Within r2SCAN+rVV10, Na6SnCl8 in Fm-3m, #225 is found to have a VB1–VB2 splitting of 2.01 eV.